Calculated properties

Formula; Symmetry; System; Method; Net spin moment of the cell [μB]; Largest spin moment on one atom [μB]
ZnCrAlS4; Imma; Ga substituting for Al, 1 in 4; r²SCAN; 12; 2.869